Within DFT (PBE), SrAsFeSnO6 (R3) is found to have a net moment of 0.5 μB/atom. Fe2Ru3Ni3 (Pmmm) (-1.2% uniaxial strain along [010]) was studied in DFT (PBE), where its net moment equals 0.8 μB/atom.